When Cs4(CN)I3 in #8 is calculated with HSE, the computed band gap is 4.88 eV. We ran HSE on AgCd2(PO4)2 in #108 and found that its computed band gap is 2.00 eV.